Task: estimate the r²SCAN result for TiGeTe (space group P4/nmm).
Answer: formation energy -0.62 eV per atom

Q: What does r²SCAN give for LaRu3Si2 (space group P6/mmm)?
A: The formation energy is -0.69 eV per atom.